DFT results

formula; system; theory; remark; result
Si₀.₅Ge₀.₅(100) with OH bonded to each dimer's Si and H bonded to its Ge, alternating from side to side along the dimer row; band of the Ge-H stretch of GeH bonded to Ge and two Si (one mode per cell) at the reacting site after the step O-H* + Hf(NMe2)4 → O-Hf(NMe2)3* + HNMe2, 1.2 nm² cell; r2SCAN+rVV10; "one random arrangement of the alloy; the product may have lower forms"; "mean length of the stretching bonds 1.549 Å; Cartesian force constant between the bond's two atoms (along the bond) 14.2 eV/Å²"
adsorbate-free Rh(111); band of the antisymmetric C-H stretch of CH3 bonded to C (one mode per cell) at the reacting site before the step Et* + H* → C2H6 (earlier: C2H6 dissociates at a bond to H), 1.0 nm² cell; PBEsol; -; mean length of the stretching bonds 1.102 Å
otherwise H-terminated Si(110); "band of the Si-H stretch of SiH bonded to three Si (the lower in wavenumber of 2 such; one mode per cell) at the reacting site after the step SiH3CH3(g) → SiH3* + CH3* (at two bonded surface atoms (bare Si and bare Si)), 1.3 nm² cell"; r2SCAN+rVV10; the product may have lower forms; "mean length of the stretching bonds 1.496 Å; Cartesian force constant between the bond's two atoms (along the bond) 15.7 eV/Å²"
hydroxylated monoclinic HfO2(001), with 7.6 bridging OH per nm²; "band of the Hf-O stretch of O bonded to three Hf (mixed with the antisymmetric Hf-O stretch of O bonded to three Hf; the lower in wavenumber of 2 such; one mode per cell) at the reacting site after the step O-H* + O-HfCl3* → (O)2HfCl2* + HCl (earlier: HfCl4 binds at O-H and loses Cl as HCl; one surface proton had also moved), 1.1 nm² cell"; rev-vdW-DF2; the product may have lower forms; mean length of the stretching bonds 2.165 Å
α-cristobalite SiO2(101) with 4.9 single silanols per nm²; "band of the Hf-O stretch of OH bonded to Hf (mixed with the bend of OH bonded to Hf and Si; the 2nd highest in wavenumber of 3 such; one mode per cell) at the reacting site after the step O-Hf(C5H5)(OH)2* + H2O → O-Hf(OH)3* + CpH (earlier: HfCp(NMe2)3 binds at O-H and loses NMe2 as HNMe2, then H2O replaces the grafted group's NMe2 with OH, releasing HNMe2 (twice)), 1.6 nm² cell"; r2SCAN+rVV10; the product may have lower forms; "mean length of the stretching bonds 1.981 Å; Cartesian force constant between the bond's two atoms (along the bond) 18.6 eV/Å²"
surface-hydroxylated α-Al₂O₃(0001) with bridge-bonded OH at an areal density of 15.3 nm⁻²; band of the O-H stretch of OH bonded to two Al (2 modes per cell) at the reacting site after the step O-H* + O-SiMe2(NMe2)* → (O)2SiMe2* + HNMe2 (earlier: SiMe2(NMe2)2 binds at O-H and loses NMe2 as HNMe2), 1.4 nm² cell; r2SCAN+rVV10; the product may have lower forms; "mean length of the stretching bonds 0.957 Å; Cartesian force constant between the bond's two atoms (along the bond) 51.0 eV/Å²"
hydroxylated hexagonal La2O3(0001), with 10.0 OH per nm²; "band of the symmetric La-O stretch of OH bonded to Hf and two La (mixed with the skeletal bend at Hf bonded to three Cl and three O; one mode per cell) at the reacting site after the step O-H* + HfCl4 → O-HfCl3* + HCl, 1.2 nm² cell"; r2SCAN+rVV10; "one of several forms of this termination; the product may have lower forms"; "mean length of the stretching bonds 2.535 Å; Cartesian force constant between the bond's two atoms (along the bond) 2.5 eV/Å²"
a-InGaZnO₄ terminated by OH at an areal density of 6.9 nm⁻²; "band of the Mo-Cl stretch of Cl bonded to Mo (mixed with the In-O stretch of OH bonded to Ga and In; one mode per cell) at the reacting site before the step O-H* + O-MoO2Cl* → (O)2MoO2* + HCl (earlier: MoO2Cl2 binds at O-H and loses Cl as HCl), 1.2 nm² cell"; r2SCAN+rVV10; one small patch, and a learned potential made the glass; "mean length of the stretching bonds 2.338 Å; Cartesian force constant between the bond's two atoms (along the bond) 10.7 eV/Å²"
adsorbate-free Ir(111); "band of the C-C stretch of CH3 bonded to C (mixed with the bend of CH bonded to two C and Ru; one mode per cell) at the reacting site after the step Ru(EtCp)2 → C14H17Ru* + H* (Ru(EtCp)2 dissociates at a C-H bond of an ethyl's CH3), 1.0 nm² cell"; rev-vdW-DF2; the product may have lower forms; mean length of the stretching bonds 1.535 Å
amorphous Si₃N₄ at surface coverages of 4.3 nm⁻² for NH₂ and 4.3 nm⁻² for NH; "band of the Si-N stretch of NH2 bonded to Si (mixed with the motion of the slab's own bonds; 6 modes per cell), 1.2 nm² cell"; r2SCAN+rVV10; one small patch, and a learned potential made the glass; "mean length of the stretching bonds 1.730 Å; Cartesian force constant between the bond's two atoms (along the bond) 20.0 eV/Å²; share of the named motion in the band 65 %"
adsorbate-free Ru(0001); "band of the C-H stretch of CH3 bonded to N (the 4th highest in wavenumber of 7 such; 5 modes per cell) at the reacting site after the step Ta(NMe2)5 → Ta(NMe2)4* + NMe2*, 1.0 nm² cell"; r2SCAN+rVV10; the product may have lower forms; "mean length of the stretching bonds 1.101 Å; Cartesian force constant between the bond's two atoms (along the bond) 27.5 eV/Å²"
cubic (zinc-blende) ZnS(110) with H₂S adsorbed two-thirds molecularly and one-third dissociatively as SH and H, at one molecule per surface Zn site; band of the antisymmetric Hf-Cl stretch of Cl bonded to Hf (one mode per cell) at the reacting site after the step S-H* + HfCl4 → S-HfCl3* + HCl, 1.2 nm² cell; PBEsol; the product may have lower forms; mean length of the stretching bonds 2.343 Å
(2×1)-reconstructed Ge(100) surface with each dimer capped by one SH and one H and all SH on the same side of the row; band of the Ge-S stretch of SH bonded to Ge (2 modes per cell) at the reacting site before the step S-H* + HfCl4 → S-HfCl3* + HCl, 1.3 nm² cell; rev-vdW-DF2; -; mean length of the stretching bonds 2.273 Å
uncovered GaN(10-10); "band of the Ga-N stretch of N bonded to three Ga and Hf (mixed with the antisymmetric Hf-N stretch of N bonded to three Ga and Hf; symmetric Ga-N stretch of N bonded to three Ga and Hf; the lower in wavenumber of 2 such; one mode per cell) at the reacting site after the step HfCl4 → HfCl3* + Cl*, 1.0 nm² cell"; PBEsol; the product may have lower forms; mean length of the stretching bonds 2.011 Å